Calculated properties

At the DD-r²SCAN level, a vacancy on the yttrium sublattice neighboring nitrogen substituting for oxygen in cubic yttrium(III) oxide (lowest formation energy configuration for each q) (remark: not checked against measurements) shows a transition level above valence band (+2/+1) of 2.66 eV, a pressure coefficient of the transition level's height above the valence band (+2/+1) of -21 meV/GPa and a pressure coefficient of the transition level's depth below the conduction band (+2/+1) of 50 meV/GPa.
According to hybrid DFT (HSE06), an interstitial hydrogen atom neighboring nitrogen substituting for oxygen in monoclinic hafnium dioxide (4-fold Hf-coordinated O site, mean distance 2.20 Å, total magnetic moment 1 μB for q = -1 and 0 μB for q = -2, metastable configuration for q = -1) (remark: one charge is never the lowest (negative U); the pair isn't bound at some charges) has a transition level above valence band (-1/-2) of 2.82 eV and a transition level below conduction band (-1/-2) of 2.90 eV.
According to DFT (r2SCAN), interstitial O in amorphous Ga2O3 (at a site where it rests at charge 0 as a peroxide ion, with O bonded to Ga at 1.88 Å, Ga at 2.08 Å, and O bonded to Ga at 1.88 Å, Ga at 2.01 Å) (remark: a learned potential made the glass; not checked against measurements, and a related check on crystals missed; one site in one model) has a transition level above valence band (0/-2) of 0.81 eV.
According to DD-RSH-CAM, hafnium substituting for gallium in GaAl7N8 (space group Cm, monoclinic) (ordered alloy) (remark: spin-orbit coupling matters here, and is left out; less sure for a partly filled d or f shell; a lower state may be missing; this method missed its lab check) has a transition level above valence band (+1/0) of 5.42 eV and a transition level below conduction band (+1/0) of 0.57 eV.
According to rev-vdW-DF2, free-standing GaSe monolayer with Cd at the Ga site (remark: such values missed their lab check) has a transition level above valence band (+1/0) of -0.06 eV, a transition level below conduction band (+1/0) of 1.93 eV, a transition level relative to the vacuum level (+1/0) of -6.08 eV, a transition level above valence band (0/-1) of 0.71 eV, a transition level below conduction band (0/-1) of 1.16 eV and a transition level relative to the vacuum level (0/-1) of -5.31 eV.
According to G0W0@r²SCAN + r²SCAN+rVV10 relaxation energies, an interstitial nickel atom in 2H-tungsten(IV) selenide (remark: a lower state may be missing; less sure for a partly filled d or f shell; not converged with the cell's size; not checked against measurements) has a transition level above valence band (+1/0) of 0.11 eV.
According to HSE06 on r²SCAN geometries, gallium interstitial in amorphous Al2O3 (average of the lowest-energy sites of the cells) (remark: not checked against measurements; a learned potential made the glass; charge or spin leaves the guest in some cells; an electronic state is unsure) has a transition level above valence band (+1/0) of 4.86 eV.
According to DD-r²SCAN, the nitrogen self-interstitial in aluminium nitride (AlN) (lowest formation energy configuration for each q) (remark: not checked against measurements) has a transition level above valence band (0/-1) of 3.22 eV, a pressure coefficient of the transition level's height above the valence band (0/-1) of -5 meV/GPa and a pressure coefficient of the transition level's depth below the conduction band (0/-1) of 48 meV/GPa.
According to DD-RSH-CAM, silicon substituting for nitrogen in YAl3N4 (space group Cm, monoclinic) (chemically ordered alloy, 2a site, 4 Al neighbors, mean bond length 2.02 Å) (remark: a lower state may be missing; an unsure finite-size correction; this method missed its lab check) has a transition level above valence band (+5/+4) of 1.89 eV and a transition level below conduction band (+5/+4) of 2.38 eV.
At the DD-r²SCAN level, gold substituting for silicon in beta-trisilicon tetranitride (overall spin moment 2 μB when the defect charge is +1, 1 μB when it is 0) (remark: the spin is unsure) shows a transition level above valence band (+1/0) of 0.85 eV and a transition level below conduction band (+1/0) of 6.10 eV.
At the hybrid DFT (HSE06) level, free-standing 1T-ZrSe2 ML with OH in place of one Se atom (remark: such values missed their lab check) shows a transition level above valence band (+1/-1) of 0.92 eV, a transition level below conduction band (+1/-1) of 0.29 eV and a transition level relative to the vacuum level (+1/-1) of -5.26 eV.
According to DD-r²SCAN, Ni on Al's site in alpha-Al2O3 (space group R-3c) (in its lowest form at each charge) (remark: not checked against measurements) has a transition level above valence band (+1/0) of 1.99 eV, a pressure coefficient of the transition level's height above the valence band (+1/0) of 11 meV/GPa and a pressure coefficient of the transition level's depth below the conduction band (+1/0) of 39 meV/GPa.